| Formula | Space group | Theory | Remark | E_form [eV per atom] |
|---|---|---|---|---|
| LaGaSe2 | #6 | AM05 | - | -1.40 |
| Li2BeSiSe4 | #82 | PBEsol | - | -0.86 |
| W2MoGe2Si4 | #107 | HSE06 | doubtful: it includes the strain energy of another functional's geometry | -0.28 |
| NaBC | #194 | LDA | doubtful: it includes the strain energy of another functional's geometry | -0.07 |